Formula	Symmetry	Case	Functional	Remark	Vacuum work function [eV]
CaFePN	P4/nmm	(100) surface plane, slab thickness = 3.6 Å	DFT-HSE06	doubtful	3.30
BaCa2Mg	P4/mmm	(110) surface, 5.5 Å film	DFT-PBEsol	-	2.60
FeCo5Ni12	Cmmm	(010) surface, 10.5 Å film	DFT-r2SCAN	-	4.50
SrMg2Y	P4/mmm	(110) surface plane, slab thickness = 11.1 Å	optB88-vdW	-	2.28
LaCuCoP2	I-4m2	(100) surface plane, slab thickness = 5.9 Å	DFT-r2SCAN	doubtful	3.77
LaCuIn2	-	(001) slab, about 11 Å thick, orientation given in the ordered crystal's axes, with gallium in place of the outermost indium	DFT (LDA)	-	4.10
Fe4Zn3	-	(001) slab, ≈10-Å-thick layer, film plane {100} in the underlying cubic frame, outermost Zn exchanged for In	DFT-r2SCAN	-	4.13
CoPdNi2	I-4m2	(100) surface plane, slab thickness = 3.6 Å	rMS-RPBEl	-	4.68
PtNi2Cu3	P-6m2	(11-20) surface, 6.4 Å film	HISS	doubtful	4.52
NbNi3	P63/mmc	(0001) surface, 4.3 Å film	DFT-HSE06	-	4.82
In3AlN4	R-3m	(11-20) surface plane, slab thickness = 4.8 Å	PBEsol+D3	doubtful	4.43
BaLaTe2	R-3m	(11-20) surface plane, slab thickness = 7.0 Å	DFT-HSE06	-	2.54
VPt3	P21/m	(001) surface, 8.9 Å film	DFT-HSE06	doubtful	5.19
MnNi2Zn	Fm-3m	(110) surface plane, slab thickness = 8.0 Å	DFT (LDA)	-	4.96
Pd2AuBi4	R-3m	(10-11) surface plane, slab thickness = 7.8 Å	DFT-PBEsol	-	4.16
Sc5Bi4Se	-	(001) film, about 15 Å thick (on the ordered crystal's own axes)	DFT-PBEsol	-	3.98
Ti3Co2Cu	P4/mmm	(110) surface plane, slab thickness = 6.3 Å	DFT-PBEsol	-	4.04
SrIrNiZn	-	(11-20) slab, thickness ~8 Å, Ru replacing the outermost Ir atoms	DFT-r2SCAN	doubtful	3.65
half-Heusler YbPdBi	-	(110) surface plane, slab thickness = 7.0 Å	DFT-HSE06	-	3.80
Au2Cu8Si	C2/m	(100) surface plane, slab thickness = 12.7 Å	r2SCAN+SOC	-	4.67
AgCuNiSn	Ama2	(100) surface plane, slab thickness = 8.7 Å	HSEsol	-	4.73
CaScPt2Al	I-4m2	(100) surface plane, slab thickness = 12.5 Å	r2SCAN+SOC	-	3.43
Ni7Al3	C2/m	(010) surface, 5.4 Å film	DFT-HSE06	-	4.67
Y2PtTe	R-3m	(11-20) surface, 10.2 Å film	DFT-PBEsol	-	3.47
ZrTiAs2	P-3m1	(11-20) surface plane, slab thickness = 3.7 Å	DFT (LDA)	-	4.93
HgPo	P3_121	(10-10) surface plane, slab thickness = 9.3 Å	DFT-PBEsol	-	4.56
AlSnS2	I4/mcm	(100) surface, 7.8 Å film	DFT-r2SCAN	-	3.76
Rh5Zn	P4/mmm	(101) surface plane, slab thickness = 10.5 Å	EV93	-	4.00
BaAu2ZnIn	I-4m2	(100) surface plane, slab thickness = 4.5 Å	DFT-PBEsol	-	3.22
FeCo2Ni2	R3m	(11-20) surface plane, slab thickness = 3.7 Å	DFT-PBEsol	-	4.53
HfPtNiZn	I-4m2	(100) surface plane, slab thickness = 5.9 Å	HSEsol	-	4.18
Mg2Ag2In	-	(100) slab, about 8 Å thick, orientation given in the ordered crystal's axes, with copper in place of the outermost silver	DFT-r2SCAN	-	3.84